DFT results

## ordered GaP₀.₈As₀.₂ in I4̄m2, #119
GFN1-xTB (tight binding) results
shear modulus (Hill average): 37.44 GPa
Young's modulus (Hill average): 94.60 GPa
elastic constant C11: 123.0 GPa
elastic constant C12: 28.04 GPa
elastic constant C13: 49.00 GPa
elastic constant C33: 101.6 GPa

## MgSnN₂ in R3m, #160
PBE results
shear modulus (Hill average): 54.71 GPa
Young's modulus (Hill average): 141.5 GPa
elastic constant C11: 213.9 GPa
elastic constant C12: 80.99 GPa
elastic constant C13: 53.65 GPa
elastic constant C33: 221.7 GPa

## Ge₅C₃ in P4̄3m, #215
GFN1-xTB (tight binding) results
shear modulus (Hill average): 67.57 GPa
Young's modulus (Hill average): 170.8 GPa
elastic constant C11: 192.5 GPa
elastic constant C12: 84.63 GPa
elastic constant C44: 78.56 GPa
Poisson's ratio (Hill average): 0.264

## CO2 in Fd-3m
PBE results
shear modulus (Hill average): 134.2 GPa
Young's modulus (Hill average): 332.5 GPa
elastic constant C11: 334.2 GPa
elastic constant C12: 150.8 GPa
elastic constant C44: 173.3 GPa
expt.: CO2 (solid, Pa-3): Young's modulus 13.12 GPa (80 K)

## ordered Hg₀.₅Zn₀.₅Se in P3m1, #156
LDA results
remark: doubtful
shear modulus (Hill average): 19.59 GPa
Young's modulus (Hill average): 53.14 GPa
elastic constant C11: 83.71 GPa
elastic constant C12: 50.25 GPa
elastic constant C13: 43.61 GPa
elastic constant C33: 115.5 GPa

## Fe₉Pt₂Co in P4/mmm, #123
EAM (force field) results
shear modulus (Hill average): 87.70 GPa
Young's modulus (Hill average): 232.2 GPa
elastic constant C11: 375.1 GPa
elastic constant C12: 108.1 GPa
elastic constant C13: 185.7 GPa
elastic constant C33: 269.7 GPa

## cubic PbTiO3 in Pm-3m, started as Pmmm
PBEsol results
shear modulus (Hill average): 98.75 GPa
Young's modulus (Hill average): 252.5 GPa
energy relative to the P4mm structure: 15.94 meV/atom
Poisson's ratio (Hill average): 0.278
longitudinal speed of sound in a polycrystal: 6.208 km/s
transverse speed of sound in a polycrystal: 3.440 km/s
expt.: PbTiO3 (P4mm): Young's modulus 81 GPa (298 K); PbTiO3 (phase not stated): Poisson's ratio 0.2 (approximate, ceramic with PbTiO3 main phase)

## Co₅Ag₂Cu in P3m1, #156
EAM (force field) results
shear modulus (Hill average): 44.31 GPa
Young's modulus (Hill average): 120.6 GPa
elastic constant C11: 210.2 GPa
elastic constant C12: 127.5 GPa
elastic constant C13: 97.62 GPa
elastic constant C33: 237.3 GPa